When a (110)-oriented surface of intermetallic YPtCd [I4mm] (12.9 Å thick layer) is calculated with DFT (LDA), the calculated band gap is 0.0 eV.

When a (111)-oriented surface of L12 LaSn3 (10.9 Å thick layer) is calculated with DFT-PBEsol, the surface energy γ is 0.7 J m-2.

We ran DFT-PBEsol on a (100)-oriented surface of intermetallic Mn2CuSn [Ama2] (6.4 Å thick layer) and found that its mean nearest-neighbour distance is 2.590 Å, its z_max − z_min of the slab's atomic positions is 4.754 Å and its shortest interatomic contact is 2.468 Å.

We ran DFT-PBE on the (010) surface of Sb4Te3Se3 [Cm] (6.2 Å film) and found that its calculated band gap is 0.3 eV. Experimentally, bulk Sb2Se1.5Te1.5 (alloy) has an optical gap of 0.09 eV (optical properties).